DFT results

compound & symmetry & theory & result \\
\hline
TaRh$_4$Pt$_2$ & P1 & r2SCAN & mean atomic volume 15 Å3/atom \\
Cr6CN & P-1 & r2SCAN & mean atomic volume 11 Å3/atom \\
Ba$_2$Cu$_3$As$_4$ & Ibam & r2SCAN & plasma frequency ω$_p$ 2.67 eV; RMS Fermi velocity 4.57 ×10⁵ m/s; interconnect figure of merit ρλ 33.3 ×10⁻¹⁶ Ω m²; lowest free-carrier plasma energy 2.22 eV; maximum plasma frequency 3.00 eV; product of bulk resistivity and mean free path (ρ$_{0λ}$) along the optimal axis 28.4 ×10⁻¹⁶ Ω m² \\
BaMgAu$_2$Ga$_2$ & P$\bar{3}$m1 & r2SCAN & resistivity–mean free path product along the worst axis 222 ×10⁻¹⁶ Ω m² \\